We ran r2SCAN with HSE06 band edges on an As_Se center in BiCoSe (bismuth cobalt selenide) (P2_13) and found that its acceptor ionization energy (0/−1) is 0.01 eV and its (0/−1) CTL below the CBM is 0.82 eV.

When a dilute Bi dopant in Hf2C (hafnium carbide) (Fd-3m) is calculated with r2SCAN meta-GGA (remark: it replaces Hf), the ΔH_soln (at solute saturation) is 4.69 eV and the solute-induced volume change is 5.6 Å³ per solute atom.